Simulation summary

With r²SCAN with half a core hole, we obtain for an O atom (neighbours In at 2.11 Å (which has 5 O), In at 2.14 Å (5 O), In at 2.26 Å (5 O)) in low-density amorphous InGaZnO4 (4.75 g/cm³) (defect-free, quenched sample 1, 1 eV broadening, energy scale calibrated to ZnO's measured peak) (remark: such values missed their lab check; a learned potential made the glass) an E_onset (O K-edge, σ = 0.25 Mb) of 530.65 eV, a centre of gravity of the oxygen K-edge X-ray absorption spectrum over 528–548 eV of 537.93 eV, a location of the 1st of 2 maxima in the O K-edge absorption cross-section of 532.2 eV and an E_peak (O K-edge XAS, 2nd of 2 peaks) of 538.3 eV.